Q: What does r²SCAN give for Ni6GaAl5 (Cmmm)?
A: The volume is 11.8 A^3/atom.